DFT results

Q: What does BLYP give for Mg4AgCu (space group I422)?
A: The volume per atom is 20 Å³/atom.

Task: estimate the HSE result for MgYZn4 (space group Immm).
Answer: electronic density of states near the Fermi level (within about 0.2 eV) 0.350 states/eV per atom